## splitting of CF₃C(O)₂CHC(CF₃)O* into co-products CHC(CF₃)O* and CF₃C(O)O* on the (111) face of iridium
optB88-vdW//rev-vdW-DF2 results
remark: not checked against measurements
ΔE of reaction with adsorbates at infinite separation: -0.85 eV

## the reaction CH2CNHCH* → CH2CNHC* + H* on Ru(0001)
r2SCAN+rVV10//rev-vdW-DF2 results
remark: not checked against measurements
ΔE of reaction with adsorbates at infinite separation: -0.33 eV

## CCCC* → CCC* + C* on Al/Co-terminated CoAl(110)
RPBE//rev-vdW-DF2 results
remark: not checked against measurements; the program warned about an electronic state
ΔE of reaction with adsorbates at infinite separation: 0.14 eV

## bond scission of adsorbed HCOO that gives HCO* and O* on molybdenum (111)
rev-vdW-DF2 results
remark: not checked against measurements
ΔE of reaction with adsorbates at infinite separation: -0.33 eV

## elementary step TiNF₃* → TiNF₂* + F* at the N/Ti-terminated (100) surface of TiN
r2SCAN+rVV10//rev-vdW-DF2 results
remark: this method puts whole depositions too far uphill
ΔE of reaction with adsorbates at infinite separation: 0.73 eV

## bare tungsten(110), reaction MoCl5 → MoCl5* (between the inhibitors) at a full inhibitor layer of butylamine (bound by BuNH2 → C4H10N* + ½ H2; 6.1 per nm²), less one molecule per cell,, supercell area of 1.48 nm²
rev-vdW-DF2//r2SCAN+rVV10 results
remark: not checked against measurements; its electronic state is in doubt
reaction energy from the separated reactants to the adsorbed products: -2.52 eV

## NH₂/NH-terminated amorphous Si₃N₄ (4.3 NH₂/nm², 4.3 NH/nm²), reaction [C5H7O2]* + Mo(PhEt)2 → [C5H7O2]Mo(PhEt)* + PhEt (Mo(PhEt)2 = bis(ethylbenzene)molybdenum) at a full inhibitor layer of acetylacetone (enol) (bound by Hacac + NH2* → C5H7O2* + NH3; 3.4 per nm²), supercell area of 1.16 nm²
HSE06-D3(BJ)//r2SCAN+rVV10 results
remark: not checked against measurements; its edge-sharing tetrahedra may be unusually reactive; one patch of a glass that a learned potential made; the slab has a lower form
reaction energy between isolated reactants and isolated products: 1.48 eV

## H-passivated Si(100)-2×1 with each dimer atom bonded to one H, reaction Si-H* + MoOCl4 → Si-(MoOCl4·H)*, supercell area of 1.18 nm²
HSE06-D3(BJ)//r2SCAN+rVV10 results
remark: not checked against measurements
reaction energy from the separated reactants to the adsorbed products: -0.74 eV

## reaction CHNH* → CH* + NH* on Si/Ti-terminated C54-TiSi2(131) (axes a < b < c)
RPBE//rev-vdW-DF2 results
remark: not checked against measurements
ΔE of reaction with adsorbates at infinite separation: -0.93 eV

## bare Cu(111), reaction MoCp2H2 → MoH2(C5H5)* + C5H5* (MoCp2H2 = bis(cyclopentadienyl)dihydridomolybdenum), 0.88 nm² cell
rev-vdW-DF2//r2SCAN+rVV10 results
remark: not checked against measurements
energy of the adsorbed products relative to the separated reactants, with surface annealing: -0.66 eV

## the reaction Rh(EtCp)(cod)* + H* → Rh(cod)* + EtCpH* on Rh(211), EtCpH: 1-ethylcyclopentadiene, cod: 1,5-cyclooctadiene
r2SCAN+rVV10//rev-vdW-DF2 results
remark: this method puts whole depositions too far uphill; the slab's lower magnetic state isn't used
ΔE of reaction with adsorbates at infinite separation: -1.35 eV

## elementary step Hf(NH₃)Cl₂* → Hf(NH₂)Cl₂* + H* at the Hf/N-terminated (100) surface of HfN
optB88-vdW//rev-vdW-DF2 results
remark: this method puts whole depositions too far uphill; the program warned about an electronic state
ΔE of reaction with adsorbates at infinite separation: -1.03 eV